HgBiAs (mercury bismuth arsenide) (Cmcm, no. 63) by r²SCAN+rVV10 => plasma frequency 5.68 eV, rms Fermi velocity 10.4 ×10⁵ m/s, resistivity times mean free path 17.3 ×10⁻¹⁶ Ω m², lowest plasma frequency 3.28 eV, highest plasma frequency 6.82 eV, resistivity times mean free path along best axis 12.0 ×10⁻¹⁶ Ω m²
Ba6Si2Sb (Immm, no. 71) by r2SCAN => plasma frequency 1.05 eV, rms Fermi velocity 2.24 ×10⁵ m/s, resistivity times mean free path 112 ×10⁻¹⁶ Ω m², lowest plasma frequency 0.88 eV, highest plasma frequency 1.31 eV, resistivity times mean free path along best axis 72.1 ×10⁻¹⁶ Ω m²